Calculated properties

Q: What does RPBE give for Ni diffusion along the Σ9 (114)[1-10] symmetric tilt grain boundary in bcc W (remark: the same calculation in r2SCAN missed its lab check)?
A: The vacancy-mediated migration barrier of substitutional Ni on W sites along [1$\bar{1}$0], as an Ni–vacancy pair is 1.91 eV, the vacancy-mediated migration barrier of substitutional Ni on W sites along [22$\bar{1}$], as an Ni–vacancy pair is 2.72 eV and the Ni interstitial/interstitialcy migration energy, [1$\bar{1}$0] direction is 1.79 eV.